1. orthorhombic ruthenium diboride(1 0 0), t_film = 5.7 Å: r2SCAN+rVV10 (remark: doubtful: it includes the strain energy of another functional's geometry) E_surf 2.96 J m-2
2. LiCoAs(0 0 1) in P4/nmm, #129, t_film = 12.1 Å: LDA (remark: doubtful: it includes the strain energy of another functional's geometry) E_surf 0.62 J m-2
3. RuNiAl₄(112̄0) in R3̄m, #166, t_film = 4.0 Å: PBEsol E_surf 1.61 J m-2
4. MgZn₃S₄(1 0 0) in Pmn2₁, #31, t_film = 7.7 Å: SevenNet-0 (machine-learned potential) E_surf 0.46 J m-2
5. AgZr₂(0 0 1) in I4/mmm, #139, t_film = 12.1 Å: PBEsol E_surf 2.46 J m-2
6. Ag₂GaAlO₄(112̄0) in P3̄m1, #164, t_film = 4.5 Å: PBE E_surf 1.02 J m-2
7. ZrNbSi₂(112̄0) in R3̄m, #166, t_film = 5.6 Å: PBE E_surf 1.86 J m-2
8. FeTi₂S₄(0 0 1) in C2/m, #12, t_film = 15.2 Å: PBEsol (remark: doubtful) E_surf 1.70 J m-2
9. AlVO4 in I-4m2, (100) surface, 3.7 Å film: PBEsol+U (remark: doubtful: it includes the strain energy of another functional's geometry) E_surf 0.46 J m-2
10. CaMgH₄(1 0 0) in P2₁/m, #11, t_film = 11.5 Å: PBE E_surf 0.71 J m-2
11. palladium(1 1 1), t_film = 9.0 Å: PBE (remark: doubtful: it includes the strain energy of another functional's geometry) E_surf 1.31 J m-2; vs expt.: Pd (fcc, Fm-3m): mean surface energy 2.1 J/m²
12. Al₂PAs(112̄0) in R3m, #160, t_film = 13.9 Å: PET-OMat-S (machine-learned potential) E_surf 0.77 J m-2
13. CaMg2Bi2 in P-3m1, (0001) surface, 22.8 Å film: MACE-MPA-0 (machine-learned potential) E_surf 0.45 J m-2
14. zinc-blende cadmium sulfide(1 1 0), t_film = 6.2 Å: PBEsol E_surf 0.46 J m-2
15. AuInSn in I4mm, (110) surface, 11.6 Å film: PET-MAD-S 1.6 (machine-learned potential) E_surf 0.33 J m-2
16. zinc germanium nitride(0 1 0) in P2₁/c, #14, t_film = 12.7 Å: PET-OMat-S (machine-learned potential) E_surf 1.23 J m-2